Computed values

triclinic C24H36N2NiO8 (P1, no. 1)
functional: r²SCAN+rVV10
energy separation between the spin-up and spin-down valence band maxima: 0.56 eV
onset of opposite-spin states above the bottom of the conduction band: 0.75 eV

orthorhombic Pt3Rb2Se6U (Fmmm, no. 69)
functional: r²SCAN+rVV10
energy separation between the spin-up and spin-down valence band maxima: 0.42 eV
onset of opposite-spin states above the bottom of the conduction band: 0.49 eV

KU(PO4)2 (R-3)
functional: r²SCAN+U
energy separation between the spin-up and spin-down valence band maxima: 0.18 eV
onset of opposite-spin states above the bottom of the conduction band: 0.15 eV

CdMn2TiO6 (R3)
functional: r²SCAN+U
energy separation between the spin-up and spin-down valence band maxima: 1.47 eV
onset of opposite-spin states above the bottom of the conduction band: 1.13 eV

trigonal GdO6SbTi (P312, no. 149)
functional: DFT (r2SCAN)
energy separation between the spin-up and spin-down valence band maxima: 0.06 eV
onset of opposite-spin states above the bottom of the conduction band: 0.00 eV

Rb2NaCeF6 (I4/m)
functional: r²SCAN+U
energy separation between the spin-up and spin-down valence band maxima: 4.72 eV
onset of opposite-spin states above the bottom of the conduction band: 0.21 eV

monoclinic Cr2P4O13 (chromium(III) tetraphosphate) (P21/c, no. 14)
functional: r²SCAN+U
energy separation between the spin-up and spin-down valence band maxima: 0.88 eV
onset of opposite-spin states above the bottom of the conduction band: 0.94 eV

orthorhombic Ce2CoS5Ti (Cmc21, no. 36)
functional: DFT (r2SCAN)
energy separation between the spin-up and spin-down valence band maxima: 0.04 eV
onset of opposite-spin states above the bottom of the conduction band: 0.17 eV